First-principles data

* gaseous Se(NHMe)(NEtMe), name: (ethylmethylamido)(methylamido)selenium: PBE0-D3(BJ)//ωB97X-D3(BJ) (remark: not checked against measurements) vertical ionization energy 7.97 eV
* GaSb in F-43m, no. 216, Si substituting for Ga at the Sb core of a 90° Shockley partial, Burgers vector 1/6⟨112⟩, line along ⟨110⟩, glide plane (111), core structure: glide set, with the double-period reconstruction, one defect per 17.3 Å of line: HSE06 on r²SCAN geometries (remark: the same calculation in r2SCAN missed its lab check in Si; the core shifts or is rebuilt, so it depends on the defects' spacing; includes the potential of a charged line, which depends on the cell; an electronic state is unsure) binding energy to the dislocation (positive if they attract, Fermi level at mid-gap, charge -1 at the core and +1 in the bulk) 0.28 eV, binding energy to the dislocation (positive if they attract, charge +1) 0.04 eV
* amorphous InGaZnO4 quenched at 270 K/ps, O atom (bonded to 2 In and 1 Ga; to 2 In, 1 Ga and 1 Zn without the defect; 3.87 Å from the defect) at interstitial H (charge +1; as a hydroxyl; nearest metals Zn at 2.6 Å, In at 2.6 Å, In at 2.7 Å, Zn at 2.9 Å and Ga at 3.2 Å): HSE06 on r²SCAN geometries (remark: such values missed their lab check; a learned potential made the glass; includes a lasting rearrangement of the glass) quadrupole coupling C_Q of ¹⁷O 4.37 MHz
* monoclinic ZrO2, chlorine-on-oxygen substitution paired with a fluorine interstitial (Cl_O–F_i), energetically preferred configuration in each charge state: hybrid DFT (HSE06) (remark: the supercell may bias an open shell's anisotropy; not checked against measurements) transition level above the valence band top at a hydrostatic volume change of -1.5% (0/-1) 5.053 eV, transition level above the valence band top at a hydrostatic volume change of +1.5% (0/-1) 4.983 eV, transition level above the valence band top at -2% biaxial strain in the (001) plane (0/-1) 5.131 eV, transition level above the valence band top at +2% biaxial strain in the (001) plane (0/-1) 4.932 eV, transition level above the valence band top at -1% strain under uniaxial stress along [100] (0/-1) 5.057 eV, transition level above the valence band top at +1% strain under uniaxial stress along [100] (0/-1) 4.964 eV
* Ag atom dissolved interstitially in amorphous HfO2, q = +1, mean over supercells: DFT (r2SCAN) (remark: a learned potential made the glass) Bader charge of Ag (at the transition state of migration) 0.59 e, net spin moment (at the transition state of migration) 0.0 μB, distance from Ag to its nearest atom (at the transition state of migration) 2.18 Å, strain energy of the glass (at the transition state of migration) 2.61 eV
* antipolar orthorhombic (Pbca) ZrO2 with Mg on 3.12% of the cation sites and Mo on 3.12% of the cation sites, stress-free, one quasi-random Zr30MgMoO64 cell: r²SCAN+rVV10 (remark: not checked against measurements) calculated band gap (counting any defect levels) 2.2 eV
* 180° domain wall on (010) in polar orthorhombic (Pca21) HfO2, Pbca-type wall, reversed tetragonal mode, unshifted polar layers, under +3% a-axis and 0% b-axis strain: HSE06 on r²SCAN+rVV10 geometries (remark: not checked against measurements) wall energy 36.7 mJ/m²
* 5-layer stack of H-MoTe2 in AbA BcB CaC BcB CaC stacking, anion positions in capital letters, lowest atomic plane first: HSE06 on r²SCAN+rVV10 geometries (remark: not checked against measurements) conduction band minimum relative to the vacuum above (at 0.60 of the way from Γ to K) -3.839 eV, share of the conduction band minimum on layer 1 from the bottom 18 %, share of the conduction band minimum on layer 2 from the bottom 30 %, share of the conduction band minimum on layer 3 from the bottom 25 %, share of the conduction band minimum on layer 4 from the bottom 21 %, share of the conduction band minimum on layer 5 from the bottom 6 %
* supported In3 cluster on low-cristobalite SiO2(101) covered with OSiMe3 at 2.4 groups/nm² and OH at 2.4 groups/nm², lowest-energy 3D or upright configuration: r²SCAN+rVV10 (remark: may include a change of the surface itself; an atom lies within the surface) shortest In-In distance within the cluster 2.90 Å, shortest distance to a surface O atom 2.79 Å, net Bader charge on the cluster 0.22 e, net Hirshfeld spin moment on the cluster 2.5 μB, adhesion energy against the free cluster frozen in this shape (positive if bound) 0.64 eV
* Cl at the Σ3 (111)[1-10] symmetric tilt grain boundary of bcc W, 0.70 nm² per solute atom: DFT-PBEsol (remark: the same calculation in r2SCAN missed its lab check) segregation energy from a substitutional site in bulk W (negative if bound) (most stable site) -2.16 eV
* Rh(CH2CHCHCH2)Cp adsorbed on Rh(211) precovered with 7.3 CO per nm², simulation cell of 1.78 nm² in the surface plane: rev-vdW-DF2 net Bader charge on the adsorbate 0.58 e, work function change on adsorption -1.00 eV, highest harmonic wavenumber of the adsorbate 3169 cm-1
* zinc blende ZnSe in F-43m, no. 216, aluminum-on-zinc substitution paired with an indium-on-zinc substitution (Al_Zn–In_Zn), in the q = 0 charge state: DFT (r2SCAN) (remark: such values missed their lab check, which had only other elements) initial-state Se 3d binding-energy shift from the perfect crystal (one atom 4.6 Å from the defect's centre) 0.17 eV, initial-state Zn 2p binding-energy shift from the perfect crystal (one atom 4.7 Å from the defect's centre) 0.11 eV, initial-state Zn 2p binding-energy shift from the perfect crystal (mean over 2 atoms 5.0 Å from the defect's centre) -0.14 eV, initial-state Zn 2p binding-energy shift from the perfect crystal (one atom 5.4 Å from the defect's centre) -0.14 eV
* amorphous In-Zn oxide (In:Zn = 1:2), O atom (bonded to 1 In and 3 Zn at 1.98 to 2.05 Å), defect-free, quenched sample 6: HSE06 on r²SCAN geometries (remark: such values missed their lab check; a learned potential made the glass) quadrupole coupling C_Q of ¹⁷O -2.27 MHz
* diamond cubic Si in Fd-3m, no. 227, germanium at a substitutional site paired with nitrogen at a substitutional site (Ge_Si–N_Si), spin state with total moment 1 μB for defect charge 0 and 0 μB for defect charge -1: HISS (remark: such values missed their lab check) relaxation energy (charge 0, from the geometry of charge -1) 0.34 eV, Huang Rhys factor (charge 0, from the geometry of charge -1) 19, effective phonon energy (charge 0, along the 0/-1 configuration coordinate) 18 meV, relaxation energy (charge -1, from the geometry of charge 0) 0.25 eV, Huang Rhys factor (charge -1, from the geometry of charge 0) 14, effective phonon energy (charge -1, along the 0/-1 configuration coordinate) 17 meV
* β-Ga2O3, fluorine-on-oxygen substitution paired with an iron-on-gallium substitution (F_O–Fe_Ga), energetically preferred configuration in each charge state: hybrid DFT (HSE06) (remark: the supercell may bias an open shell's anisotropy; not checked against measurements) change in formation energy at a hydrostatic volume change of -1.5% (charge 0) 95 meV, change in formation energy at a hydrostatic volume change of +1.5% (charge 0) -96 meV, change in formation energy at -2% biaxial strain in the (001) plane (charge 0) 187 meV, change in formation energy at +2% biaxial strain in the (001) plane (charge 0) -211 meV, change in formation energy at -1% strain under uniaxial stress along [100] (charge 0) 9 meV, change in formation energy at +1% strain under uniaxial stress along [100] (charge 0) -9 meV
* amorphous indium zinc oxide with an atomic In:Zn ratio of 1:1, O atom (bonded to 2 In and 2 Zn; 3.34 Å from the defect) at an O vacancy holding one H (charge +1; as H on metal; the missing O was bonded to 1 In and 2 Zn; nearest metals Zn at 1.8 Å, In at 2.1 Å, Zn at 2.4 Å, Zn at 3.4 Å and Zn at 3.5 Å): DFT (r2SCAN) (remark: not checked against measurements; a learned potential made the glass; the structure isn't a minimum in HSE06; without the cell's charged background, about 0.2 eV higher per unit of positive charge; with the core hole its sign may differ) initial-state O 1s binding-energy shift (relative to its element's mean in the defect-free film) 0.33 eV, initial-state O 1s binding-energy shift (relative to the same atom without the defect) 0.16 eV
* bulk MnCl2 in R-3m, etch reaction MnCl2(s) + CNCH3(g) → MnCl2(CNCH3)(g): rev-vdW-DF2//r²SCAN+rVV10 (remark: only r2SCAN+rVV10 has a lab check's verdict) overall reaction energy per atom removed 0.95 eV
* gas-phase reaction Hf(CH3O)3Cp + cyclo[NHSiH2NHSiH2] → Hf(NHSiH2NHSiH2OCH3)(CH3O)2Cp, second reactant: a molecular model of a silazane ring of two Si; surface modeled: silicon nitride: collision-limit rate theory on r²SCAN-D4//ωB97X-D3(BJ) (remark: not checked against measurements; no saddle was found, and the real rate may be far lower; the new group bends back onto the metal, which a surface may not allow; a structure keeps a stray imaginary mode; a second search found a slower path, over a saddle) log10 of an upper bound on the rate constant in cm³ molecule⁻¹ s⁻¹ (100 °C, high-pressure limit) -9.6, log10 of an upper bound on the rate constant in cm³ molecule⁻¹ s⁻¹ (200 °C, high-pressure limit) -9.5, log10 of an upper bound on the rate constant in cm³ molecule⁻¹ s⁻¹ (300 °C, high-pressure limit) -9.5, log10 of an upper bound on the rate constant in cm³ molecule⁻¹ s⁻¹ (400 °C, high-pressure limit) -9.5
* rhombohedral BaTiO3 in R3m, no. 160, chromium interstitial (Cr_i), chemical potentials referenced to the elemental phases: hybrid DFT (HSE06) (remark: a lower state may be missing; a hybrid suits this metal reservoir poorly; not checked against measurements) formation energy with Fermi level in mid gap 0.78 eV, most stable charge with Fermi level in mid gap 2 e, formation energy with Fermi level at valence band top (charge +5) -6.43 eV, formation energy with Fermi level at valence band top (charge +3) -5.12 eV, formation energy with Fermi level at valence band top (charge +2) -3.38 eV, formation energy with Fermi level at valence band top (charge 0) 4.01 eV
* amorphous multicomponent oxide with In, Ga and Zn cations in a mole ratio of 3:1:1, Zn atom (bonded to 3 O at 1.88 to 1.93 Å), quenched structure 6, no defects: DFT (r2SCAN) (remark: such values missed their lab check; a learned potential made the glass) quadrupole coupling C_Q of ⁶⁷Zn 51.0 MHz, field-gradient asymmetry η 0.32
* clean Co(0001), surface Co atom (bonded to 9 Co, and to Cl of the adsorbate; 0.1 Å above the adsorbate-free surface's top heavy atom; one of 8 alike) beside the adsorbed product of the step TaCl5 → TaCl4* + Cl*, surface coverage 1.19 nm⁻²: RPBE ΔSCF on r²SCAN+rVV10 geometries (remark: its lab check passed, but had no case like this; the product may have lower forms; about the mean of a spin-split line) core-level Co 2p3/2 binding-energy shift (relative to the substrate's own line) -0.22 eV
* wurtzite AlN in P63mc, no. 186, carbon-on-nitrogen substitution paired with a carbon-on-nitrogen substitution (C_N–C_N), charge +1, spin 1/2, about Cs symmetry, nucleus: Al with 2 N at 1.82 Å and 2 C at 1.87 to 1.97 Å, 1.87 Å from the atom with the most spin: hybrid DFT (HSE06) (remark: this charge is never the stable one; the isotropic part lacks core polarization) principal ²⁷Al hyperfine value (smallest in size) -11.4 MHz, principal ²⁷Al hyperfine value (middle in size) -13.1 MHz, principal ²⁷Al hyperfine value (largest in size) -14.9 MHz
* Ru(0001)-(2×2) with 0.25 ML of O in hcp sites, C atom (bonded to O and Co, and to 3 Ru of the surface; one of 3 alike) of intact adsorbed Co(CO)3(NO), surface coverage 0.99 nm⁻²: PBEsol ΔSCF on r²SCAN+rVV10 geometries (remark: its lab check passed, but had no case like this) core-level C 1s binding energy (from the Fermi level, calibrated to one measured line) 285.61 eV
* the gas-phase oxidative addition CuCp + CH3OH → CuH(CH3O)Cp: ωB97M-V//ωB97X-D3(BJ) (remark: this method missed its lab check on transition metals' reaction enthalpies; a species has a lower, rearranged form) reaction enthalpy at 298 K 82.2 kJ/mol, Gibbs energy of reaction at 100 °C and 1 bar 136.2 kJ/mol, Gibbs energy of reaction at 200 °C and 1 bar 151.3 kJ/mol, Gibbs energy of reaction at 300 °C and 1 bar 166.2 kJ/mol, Gibbs energy of reaction at 400 °C and 1 bar 181.0 kJ/mol